DFT results

* Al$_{2}$TeS$_{2}$ (I4$_{1}$md, no. 109): PBEsol, with HSE06's band energies μ(m*$_{DOS}$/m$_{0}$)^(3/2) for holes 71 cm² V⁻¹ s⁻¹, μ$_{h}$ ⊥ c (tetragonal, trigonal or hexagonal) 4 cm² V⁻¹ s⁻¹
* defect chalcopyrite CdAl$_{2}$Te$_{4}$ (I$\bar{4}$, no. 82): PBEsol, with HSE06's band energies μ(m*$_{DOS}$/m$_{0}$)^(3/2) for holes 36 cm² V⁻¹ s⁻¹, μ$_{h}$ ⊥ c (tetragonal, trigonal or hexagonal) 94 cm² V⁻¹ s⁻¹
* Al$_{2}$CS (I$\bar{4}$2d, no. 122): PBEsol, with HSE06's band energies μ(m*$_{DOS}$/m$_{0}$)^(3/2) for holes 160 cm² V⁻¹ s⁻¹, μ$_{h}$ ⊥ c (tetragonal, trigonal or hexagonal) 60 cm² V⁻¹ s⁻¹
* Cd$_{3}$Te$_{2}$S (Imm2, no. 44), carriers: holes: PBEsol, with HSE06's band energies μ(m*$_{DOS}$/m$_{0}$)^(3/2) for holes 36 cm² V⁻¹ s⁻¹, momentum relaxation time τ$_{m}$ for holes 24 fs, magnitude of the thermoelectric power α for hole doping of 10¹⁸ cm⁻³ within that model 400 uV/K, density of states effective mass m*$_{d}$ of holes from HSE06 bands 0.50 mₑ
* chalcopyrite BeSiAs2 (I-42d): PBEsol, with HSE06's band energies μ(m*$_{DOS}$/m$_{0}$)^(3/2) for holes 300 cm² V⁻¹ s⁻¹, μ$_{h}$ ⊥ c (tetragonal, trigonal or hexagonal) 650 cm² V⁻¹ s⁻¹
* CdI2-type silicon disulfide: PBEsol, with HSE06's band energies μ(m*$_{DOS}$/m$_{0}$)^(3/2) for holes 320 cm² V⁻¹ s⁻¹, μ$_{h}$ ⊥ c (tetragonal, trigonal or hexagonal) 15 cm² V⁻¹ s⁻¹
* defect chalcopyrite ZnGa2Te4 (I-4): PBEsol, with HSE06's band energies μ(m*$_{DOS}$/m$_{0}$)^(3/2) for holes 57 cm² V⁻¹ s⁻¹, μ$_{h}$ ⊥ c (tetragonal, trigonal or hexagonal) 150 cm² V⁻¹ s⁻¹
* BeGeP2 (I-42d): PBEsol, with HSE06's band energies μ(m*$_{DOS}$/m$_{0}$)^(3/2) for holes 200 cm² V⁻¹ s⁻¹, μ$_{h}$ ⊥ c (tetragonal, trigonal or hexagonal) 430 cm² V⁻¹ s⁻¹
* AgAl$_{3}$Sb$_{2}$Te$_{2}$ (P$\bar{4}$m2, no. 115): PBEsol, with HSE06's band energies μ(m*$_{DOS}$/m$_{0}$)^(3/2) for holes 82 cm² V⁻¹ s⁻¹, μ$_{h}$ ⊥ c (tetragonal, trigonal or hexagonal) 410 cm² V⁻¹ s⁻¹
* Mg2Al2Se4S (P-3m1): PBEsol, with HSE06's band energies μ(m*$_{DOS}$/m$_{0}$)^(3/2) for holes 33 cm² V⁻¹ s⁻¹, hole mobility μ$_{h}$ in the ab plane 39 cm² V⁻¹ s⁻¹
* CuAl$_{3}$Sb$_{2}$Te$_{2}$ (P$\bar{4}$m2, no. 115): PBEsol, with HSE06's band energies μ(m*$_{DOS}$/m$_{0}$)^(3/2) for holes 120 cm² V⁻¹ s⁻¹, μ$_{h}$ ⊥ c (tetragonal, trigonal or hexagonal) 380 cm² V⁻¹ s⁻¹
* Rb$_{3}$Ag$_{3}$P$_{2}$ (R$\bar{3}$m, no. 166): PBEsol, with HSE06's band energies μ(m*$_{DOS}$/m$_{0}$)^(3/2) for holes 23 cm² V⁻¹ s⁻¹, μ$_{h}$ ⊥ c (tetragonal, trigonal or hexagonal) 8 cm² V⁻¹ s⁻¹
* InAlO$_{3}$ (P6$_{3}$/mmc, no. 194): PBEsol, with HSE06's band energies μ(m*$_{DOS}$/m$_{0}$)^(3/2) for holes 140 cm² V⁻¹ s⁻¹, μ$_{h}$ ⊥ c (tetragonal, trigonal or hexagonal) 7 cm² V⁻¹ s⁻¹